Computed values

## Pm-3m ZrRh3(100) on Fm-3m BaO(100)
r²SCAN+rVV10 results
remark: this method failed a lab check: work of separation
ideal work of separation: 2.12 J/m2

## LiF(100) [Fm-3m]/BaHfN2(001) [P4/nmm]
r²SCAN+rVV10 results
ideal work of separation: 0.542 J/m2
shortest interatomic distance across the interface: 2.17 angstrom
interface dipole barrier: 1.03 eV

## Sr2Nb5O9(001) [P4/mmm]/CaF2(110) [Fm-3m]
r²SCAN+rVV10 results
remark: this method failed a lab check: work of separation
ideal work of separation: 0.838 J/m2

## Ni3S2(01-12) [R32]/NbBO4(100) [I41/amd]
r²SCAN+rVV10 results
remark: this method failed a lab check: work of separation
ideal work of separation: 1.25 J/m2